First-principles data

gallium aluminum selenide GaAlSe3 [#8] | rev-vdW-DF2 (remark: doubtful: it includes the strain energy of another functional's geometry) | formation energy -0.6 eV per atom
NbWS4 [Pm] | r²SCAN (remark: doubtful: it includes the strain energy of another functional's geometry) | formation energy -1.0 eV per atom
niobium tungsten telluride NbWTe4 [#8], sheet, layer count 1 | LDA (remark: doubtful: it includes the strain energy of another functional's geometry) | formation energy -0.2 eV per atom
Al6AsP2Sb3 [#157] | SevenNet-0+D3(BJ) (machine-learned potential) | formation energy -0.3 eV per atom